{"compound": "alpha-KYW₂O₈", "method": "r²SCAN", "rms atomic displacement of potassium per Cartesian direction at 0 K [Å]": 0.061, "rms atomic displacement of yttrium per Cartesian direction at 0 K [Å]": 0.035, "rms atomic displacement of tungsten per Cartesian direction at 0 K [Å]": 0.028, "rms atomic displacement of oxygen per Cartesian direction at 0 K [Å]": 0.057}
{"compound": "Nd₃AgSiSe₇", "space_group": "P6₃, no. 173", "method": "r2SCAN+rVV10", "rms atomic displacement of silver per Cartesian direction at 0 K [Å]": 0.045, "rms atomic displacement of neodymium per Cartesian direction at 0 K [Å]": 0.037, "rms atomic displacement of silicon per Cartesian direction at 0 K [Å]": 0.047, "rms atomic displacement of selenium per Cartesian direction at 0 K [Å]": 0.042}
{"compound": "Ag₃Mg₄F₁₂", "space_group": "Im-3, no. 204", "method": "r²SCAN", "rms atomic displacement of silver per Cartesian direction at 0 K [Å]": 0.044, "rms atomic displacement of magnesium per Cartesian direction at 0 K [Å]": 0.050, "rms atomic displacement of fluorine per Cartesian direction at 0 K [Å]": 0.065}
{"compound": "trigonal Rb₂GeF₆", "method": "r²SCAN", "rms atomic displacement of rubidium per Cartesian direction at 0 K [Å]": 0.052, "rms atomic displacement of germanium per Cartesian direction at 0 K [Å]": 0.041, "rms atomic displacement of fluorine per Cartesian direction at 0 K [Å]": 0.068}
{"compound": "Fe₂HfGe", "space_group": "Fm-3m, no. 225", "method": "r²SCAN", "rms atomic displacement of iron per Cartesian direction at 0 K [Å]": 0.037, "rms atomic displacement of hafnium per Cartesian direction at 0 K [Å]": 0.026, "rms atomic displacement of germanium per Cartesian direction at 0 K [Å]": 0.036}
{"compound": "1T-HfSe2", "space_group": "P-3m1", "method": "r2SCAN+rVV10", "rms atomic displacement of hafnium per Cartesian direction at 0 K [Å]": 0.035, "rms atomic displacement of selenium per Cartesian direction at 0 K [Å]": 0.040}
{"compound": "Ag₃CrF₆", "space_group": "R-3c, no. 167", "method": "r2SCAN+U", "rms atomic displacement of silver per Cartesian direction at 0 K [Å]": 0.052, "rms atomic displacement of chromium per Cartesian direction at 0 K [Å]": 0.045, "rms atomic displacement of fluorine per Cartesian direction at 0 K [Å]": 0.075}
{"compound": "BaZn(SeO₃)₂", "space_group": "P2₁/c, no. 14", "method": "r²SCAN", "rms atomic displacement of barium per Cartesian direction at 0 K [Å]": 0.041, "rms atomic displacement of zinc per Cartesian direction at 0 K [Å]": 0.048, "rms atomic displacement of selenium per Cartesian direction at 0 K [Å]": 0.043, "rms atomic displacement of oxygen per Cartesian direction at 0 K [Å]": 0.069}
{"compound": "Si₂Se", "space_group": "Cmcm, no. 63", "method": "r2SCAN+rVV10", "rms atomic displacement of silicon per Cartesian direction at 0 K [Å]": 0.050, "rms atomic displacement of selenium per Cartesian direction at 0 K [Å]": 0.046}
{"compound": "MgGeP₂", "space_group": "P-4m2, no. 115", "method": "r²SCAN", "rms atomic displacement of magnesium per Cartesian direction at 0 K [Å]": 0.059, "rms atomic displacement of germanium per Cartesian direction at 0 K [Å]": 0.042, "rms atomic displacement of phosphorus per Cartesian direction at 0 K [Å]": 0.051}
{"compound": "MnSnGeO6", "space_group": "P42nm", "method": "r2SCAN+U", "rms atomic displacement of manganese per Cartesian direction at 0 K [Å]": 0.033, "rms atomic displacement of tin per Cartesian direction at 0 K [Å]": 0.029, "rms atomic displacement of germanium per Cartesian direction at 0 K [Å]": 0.032, "rms atomic displacement of oxygen per Cartesian direction at 0 K [Å]": 0.051}
{"compound": "SrAl₂S₄", "space_group": "Cccm, no. 66", "method": "r²SCAN", "rms atomic displacement of strontium per Cartesian direction at 0 K [Å]": 0.047, "rms atomic displacement of aluminum per Cartesian direction at 0 K [Å]": 0.052, "rms atomic displacement of sulfur per Cartesian direction at 0 K [Å]": 0.054}
{"compound": "orthorhombic CaSnO₃", "method": "r²SCAN", "rms atomic displacement of calcium per Cartesian direction at 0 K [Å]": 0.048, "rms atomic displacement of tin per Cartesian direction at 0 K [Å]": 0.029, "rms atomic displacement of oxygen per Cartesian direction at 0 K [Å]": 0.057}
{"compound": "NiMnSc2O6", "space_group": "P21/c", "method": "r2SCAN+U", "rms atomic displacement of nickel per Cartesian direction at 0 K [Å]": 0.037, "rms atomic displacement of manganese per Cartesian direction at 0 K [Å]": 0.034, "rms atomic displacement of scandium per Cartesian direction at 0 K [Å]": 0.042, "rms atomic displacement of oxygen per Cartesian direction at 0 K [Å]": 0.054}
{"compound": "CuBe₂GaSe₄", "space_group": "I-42m, no. 121", "method": "r²SCAN", "rms atomic displacement of copper per Cartesian direction at 0 K [Å]": 0.049, "rms atomic displacement of beryllium per Cartesian direction at 0 K [Å]": 0.070, "rms atomic displacement of gallium per Cartesian direction at 0 K [Å]": 0.042, "rms atomic displacement of selenium per Cartesian direction at 0 K [Å]": 0.040}
{"compound": "Nd2WO6", "space_group": "P212121", "method": "r²SCAN", "rms atomic displacement of neodymium per Cartesian direction at 0 K [Å]": 0.032, "rms atomic displacement of tungsten per Cartesian direction at 0 K [Å]": 0.028, "rms atomic displacement of oxygen per Cartesian direction at 0 K [Å]": 0.057}
{"compound": "Cu2PdO4", "space_group": "P-1", "method": "r²SCAN", "rms atomic displacement of copper per Cartesian direction at 0 K [Å]": 0.040, "rms atomic displacement of palladium per Cartesian direction at 0 K [Å]": 0.030, "rms atomic displacement of oxygen per Cartesian direction at 0 K [Å]": 0.053}
{"compound": "AgBiZrS₄", "space_group": "Imma, no. 74", "method": "r²SCAN", "rms atomic displacement of silver per Cartesian direction at 0 K [Å]": 0.050, "rms atomic displacement of bismuth per Cartesian direction at 0 K [Å]": 0.037, "rms atomic displacement of zirconium per Cartesian direction at 0 K [Å]": 0.042, "rms atomic displacement of sulfur per Cartesian direction at 0 K [Å]": 0.053}
{"compound": "Dy₆FeTe₂", "space_group": "P-62m, no. 189", "method": "r2SCAN+rVV10", "rms atomic displacement of dysprosium per Cartesian direction at 0 K [Å]": 0.036, "rms atomic displacement of iron per Cartesian direction at 0 K [Å]": 0.050, "rms atomic displacement of tellurium per Cartesian direction at 0 K [Å]": 0.037}
{"compound": "CuMnO₃", "space_group": "P-1, no. 2", "method": "r2SCAN+U", "rms atomic displacement of copper per Cartesian direction at 0 K [Å]": 0.040, "rms atomic displacement of manganese per Cartesian direction at 0 K [Å]": 0.034, "rms atomic displacement of oxygen per Cartesian direction at 0 K [Å]": 0.052}
{"compound": "monoclinic Cr3Se4", "space_group": "C2/m", "method": "r²SCAN", "rms atomic displacement of chromium per Cartesian direction at 0 K [Å]": 0.044, "rms atomic displacement of selenium per Cartesian direction at 0 K [Å]": 0.041}
{"compound": "CoGaRhO₄", "space_group": "P4₁22, no. 91", "method": "r2SCAN+U", "rms atomic displacement of cobalt per Cartesian direction at 0 K [Å]": 0.040, "rms atomic displacement of gallium per Cartesian direction at 0 K [Å]": 0.035, "rms atomic displacement of rhodium per Cartesian direction at 0 K [Å]": 0.029, "rms atomic displacement of oxygen per Cartesian direction at 0 K [Å]": 0.050}
{"compound": "SrTaF7", "space_group": "P21/m", "method": "r²SCAN", "rms atomic displacement of strontium per Cartesian direction at 0 K [Å]": 0.042, "rms atomic displacement of tantalum per Cartesian direction at 0 K [Å]": 0.030, "rms atomic displacement of fluorine per Cartesian direction at 0 K [Å]": 0.065}
{"compound": "Ba₄In₆O₁₃", "space_group": "Iba2, no. 45", "method": "r²SCAN", "rms atomic displacement of barium per Cartesian direction at 0 K [Å]": 0.037, "rms atomic displacement of indium per Cartesian direction at 0 K [Å]": 0.034, "rms atomic displacement of oxygen per Cartesian direction at 0 K [Å]": 0.063}
{"compound": "dolomite-type MgSn(BO₃)₂", "method": "r²SCAN", "rms atomic displacement of magnesium per Cartesian direction at 0 K [Å]": 0.050, "rms atomic displacement of tin per Cartesian direction at 0 K [Å]": 0.030, "rms atomic displacement of boron per Cartesian direction at 0 K [Å]": 0.050, "rms atomic displacement of oxygen per Cartesian direction at 0 K [Å]": 0.052}
{"compound": "Nb₂BN", "space_group": "Cmcm, no. 63", "method": "r²SCAN", "rms atomic displacement of niobium per Cartesian direction at 0 K [Å]": 0.030, "rms atomic displacement of boron per Cartesian direction at 0 K [Å]": 0.053, "rms atomic displacement of nitrogen per Cartesian direction at 0 K [Å]": 0.051}
{"compound": "Ba₇Fe(BO₃)₆", "space_group": "R-3, no. 148", "method": "r2SCAN+U", "rms atomic displacement of barium per Cartesian direction at 0 K [Å]": 0.040, "rms atomic displacement of iron per Cartesian direction at 0 K [Å]": 0.042, "rms atomic displacement of boron per Cartesian direction at 0 K [Å]": 0.056, "rms atomic displacement of oxygen per Cartesian direction at 0 K [Å]": 0.064}
{"compound": "Ba₄OBr₆", "space_group": "P6₃mc, no. 186", "method": "r2SCAN+rVV10", "rms atomic displacement of barium per Cartesian direction at 0 K [Å]": 0.042, "rms atomic displacement of oxygen per Cartesian direction at 0 K [Å]": 0.063, "rms atomic displacement of bromine per Cartesian direction at 0 K [Å]": 0.053}
{"compound": "CdZn₃O₄", "space_group": "P3m1, no. 156", "method": "r²SCAN", "rms atomic displacement of cadmium per Cartesian direction at 0 K [Å]": 0.044, "rms atomic displacement of zinc per Cartesian direction at 0 K [Å]": 0.044, "rms atomic displacement of oxygen per Cartesian direction at 0 K [Å]": 0.056}
{"compound": "NaCl-type YSe", "method": "r²SCAN", "rms atomic displacement of yttrium per Cartesian direction at 0 K [Å]": 0.044, "rms atomic displacement of selenium per Cartesian direction at 0 K [Å]": 0.041}
{"compound": "YbGa₄", "space_group": "C2/m, no. 12", "method": "r²SCAN", "rms atomic displacement of ytterbium per Cartesian direction at 0 K [Å]": 0.043, "rms atomic displacement of gallium per Cartesian direction at 0 K [Å]": 0.047}
{"compound": "half-Heusler LiZnAs", "space_group": "F-43m, no. 216", "method": "r²SCAN", "rms atomic displacement of lithium per Cartesian direction at 0 K [Å]": 0.089, "rms atomic displacement of zinc per Cartesian direction at 0 K [Å]": 0.047, "rms atomic displacement of arsenic per Cartesian direction at 0 K [Å]": 0.041}